DFT results

r2SCAN+rVV10 run on free-standing (100) slab of tetragonal (P42/nmc) ZrO2 with 8 cation layers, Miller indices referred to a 3.6 × 3.6 × 5.2 Å cell, 4 H2O adsorbed per 37 Å² surface cell on each side (remark: this method missed its lab check) finished: surface formation energy (mean of both faces, relative to the crystal and free H2O at 0 K) = -0.48 J m⁻²
HSE06 on r2SCAN+rVV10 geometries run on Pca2_1 Hf0.5Zr0.5O2 (110) slab in vacuum (8 cation layers), polar axis: c, cation order: alternating Hf/Zr planes, biaxial strain: -3%, adsorbates: none (remark: not checked against measurements; it may have no barrier to the lower form; only metastable) finished: surface formation energy (mean of both faces, relative to the equally strained crystal) = 1.75 J m⁻², energy above the unstrained bulk P21/c phase = 629.1 meV per cation, magnitude of the vacuum potential step across the slab = 0.00 eV